First-principles data

Q: What does r2SCAN give for a (11-20) slab of Al₃RhTb₂ (#166)?
A: The specific surface energy is 1.49 J/m².

Q: What does r2SCAN give for the (10-12) surface of Sc3Mg2Pd3 (P63/mcm)?
A: The specific surface energy is 1.16 J/m².

Q: What does r2SCAN give for a (101) slab of Sn₂Ba₃N₂ (#11)?
A: The specific surface energy is 0.62 J/m².

Q: What does r2SCAN give for a (101) slab of InCu₂S₃ (#9)?
A: The specific surface energy is 0.55 J/m².

Q: What does r2SCAN give for a (011) slab of dizinc stannate (#62)?
A: The specific surface energy is 0.78 J/m².

Task: estimate the r2SCAN result for a (110) slab of CdCu₂GeSe₂S₂ (#31).
Answer: specific surface energy 0.28 J/m²

Task: estimate the r2SCAN result for a (041) slab of Ti₂CaO₅ (#63).
Answer: specific surface energy 0.96 J/m²

Q: What does r2SCAN give for a (0001) slab of Y₄N₃ (#166)?
A: The specific surface energy is 1.29 J/m².